{"formula": "KTP-type TlTiO5As", "case": "temperature: 300", "xc": "r2SCAN+U", "relative weight of four-phonon processes in the scattering of heat-conducting phonons at 300 K (r2SCAN+U Boltzmann transport) [%]": 13.0, "mean free path at which the normalized cumulative κph reaches 0.5 at 300 K in r²SCAN+U BTE calculations [nm]": 1.2}
{"formula": "NiAlSi", "sg": "Ima2", "xc": "r2SCAN meta-GGA", "second-largest principal plasma energy ħω_p as a fraction of the largest": 0.87, "fraction of incident solar radiation absorbed by a flat surface [%]": 35, "visible light transmittance of a film 10 nm thick [%]": 23, "Q_LSP (−ε′/ε″) at 800 nm": 0.76, "reflectance (800 nm) [%]": 68, "800 nm reflectivity contrast between light polarizations [points]": 24}
{"formula": "Sb4Te3Se3", "sg": "R3m", "xc": "HSE06+D3", "mean atomic volume [Å³ per atom]": 27.8}
{"formula": "Ti2V4O9", "sg": "P-3c1", "xc": "r2SCAN+U", "remark": "without scattering by spins", "r2SCAN+U phonon thermal conductivity in the a direction at 300 K from Boltzmann transport theory [W/(m K)]": 15.48, "lattice thermal conductivity along the b axis at 300 K (BTE, r2SCAN+U) [W/(m K)]": 15.48, "r²SCAN+U Boltzmann transport lattice thermal conductivity κ_lat along [001] at 300 K [W/(m K)]": 14.14, "largest principal value of the r2SCAN+U BTE lattice thermal conductivity tensor at 300 K [W/(m K)]": 15.48, "average κL at 300 K without isotope scattering (r2SCAN+U, phonon BTE) [W/(m K)]": 15.23}